Within ωB97M(2)//PBE0-D3(BJ), the gas-phase reaction NbF4(NHtBu) → NbF4 + NHtBu (remark: not checked against measurements) is found to have a bond-breaking enthalpy at 298 K of 333.1 kJ/mol. Within r2SCAN-D4//PBE0-D3(BJ), the gas-phase reaction PdI2 → PdI + I (remark: not checked against measurements) is found to have a bond-breaking enthalpy at 298 K of 191.8 kJ/mol.